Simulation summary

Compound	Space group	Case	Functional	Remark	Isotropic ⁶⁹Ga hyperfine coupling a [MHz]	Axial ⁶⁹Ga hyperfine coupling b (A∥ = a + 2b) [MHz]
wurtzite GaN	P63mc	Ca on Ga's site next to interstitial H, charge +1, spin 1/2, about C1 symmetry, nucleus: Ga with 4 N at 1.92 to 1.96 Å, 1.96 Å from the atom with the most spin	DD-PBE0 on HSE06 geometries	the isotropic part lacks core polarization	-101	2.45